Calculated properties

PBEsol predicts that an interstitial C solute at the symmetric Σ5 (210) grain boundary with tilt axis [001] in CsCl-structure NiAl (solute coverage of 1.36 nm⁻²) (remark: not checked against measurements) has an E_seg at the most stable site vs. the same site type in bulk NiAl (negative if bound) of -1.86 eV.